First-principles data

monoclinic hafnium(IV) oxide in P2_1/c, No. 14, Zr-W pair (ZrHf–WHf), charge 0, spin 1, about C1 symmetry, nucleus: W with 7 O at 2.02 to 2.20 Å, part of the defect and with the most spin
functional: HSE06
remark: transition-metal guests' couplings missed their lab check; much of the isotropic part may be the PAW potential's error; the PAW potential made test molecules' isotropic parts too large; the orbital term is left out, and may be large; the isotropic part lacks core polarization; in a test radical the isotropic part was over 25% off the all-electron value
tungsten-183 principal hyperfine parameter of least magnitude: -159 MHz
intermediate-magnitude principal value of A(¹⁸³W): -179 MHz
largest-magnitude ¹⁸³W HFC principal component: -198 MHz

B/P co-doped amorphous silica (3 B and 2 P per 14 Si, Si28B6P4O75 supercell), reaction B-O + CH3OH → B-OCH3 + H-O of one molecule with one B-O bond, at a single typical bond 1.36 Å long, where the attacked boron has 3 B–O bonds and the leaving oxygen has 1 O–B and 1 O–Si bonds 124° apart
functional: transition-state theory on r²SCAN+rVV10
remark: not checked against measurements; the glass is a bond-switching model; may be several orders of magnitude too high; no tunnelling or back reaction
log10 rate coefficient (s⁻¹, molecule already at the bond, 25 °C): -19.5
base-10 logarithm of the per-bond reaction rate in s⁻¹ under equilibrium with the gas phase (p = 1 bar, T = 25 °C): -19.5

corundum (aluminum(III) oxide), Ga-Ga pair (GaAl–GaAl), charge +1, spin 1/2, about C1 symmetry, nucleus: Al with 6 O at 1.85 to 1.97 Å, 3.31 Å from the atom with the most spin
functional: PBEsol on HSE06 geometries
remark: the isotropic part lacks core polarization
isotropic hyperfine parameter a for ²⁷Al: -6.61 MHz
²⁷Al anisotropic hyperfine constant b (A∥ = a + 2b): 0.60 MHz

hydroxylated bixbyite In2O3(111), with 3.4 bridging OH per nm², Ga atom (in C2H6GaO; bonded to O and C, and to 2 O of the surface) of the adsorbed product of the step O-GaEt2* + H2O → O-GaEt(OH)* + C2H6 (earlier: GaEt3 binds at O-H and loses Et as C2H6), coverage 0.56 per nm²
functional: r²SCAN ΔSCF on r²SCAN+rVV10 geometries
remark: not checked against measurements; the product may have lower forms
ΔBE Ga 2p3/2 vs. isolated GaEt3 molecule (Ga bonded to 3 C): -1.30 eV
initial-state part of the Ga 2p3/2 shift (relative to Ga bonded to 3 C in gaseous GaEt3): -0.74 eV
final-state (screening) part of the Ga 2p3/2 shift (relative to Ga bonded to 3 C in gaseous GaEt3): -0.56 eV